Rh2PtIn (I4/mmm) by HSE12s → density of states within about 0.4 eV of the Fermi energy 0.808 states/eV per atom
Pd8Ga2Ge (Immm) by HSEsol → density of states within about 0.4 eV of the Fermi energy 0.291 states/eV per atom